Simulation summary

With MACE-MPA-0 (machine-learned potential), we obtain for Mg$_2$PdO$_3$ (space group Immm) (+6.75% shear strain between [100] and [010]) an E$_{strain}$ of 10.16 meV per atom and a shearing stress of 4.717 GPa.
Calculations on ordered Cd$_{0.5}$Hg$_{0.5}$Se$_{0.5}$Te$_{0.5}$ (space group Pmm2) (+2% biaxial strain in the (010) plane) with vdW-DF2 yield an E$_{strain}$ of 4.989 meV per atom and an average of the two in-plane principal stresses (tension taken as positive) of 1.079 GPa.
With PET-OMat-S (machine-learned potential), we obtain for δ′-NbN (space group P63/mmc) (-1.5% uniaxial strain along [11-20]) an E$_{strain}$ of 3.328 meV per atom and a longitudinal stress in uniaxial tension (+) or compression (−) of -6.644 GPa.
Calculations on ordered Y$_3$Sc$_{0.5}$In$_{0.5}$N$_4$ (space group C2/m) (+2% biaxial strain in the (001) plane) with SevenNet-0 (machine-learned potential) yield an E$_{strain}$ of 10.43 meV per atom and an average of the two in-plane principal stresses (tension taken as positive) of 5.772 GPa.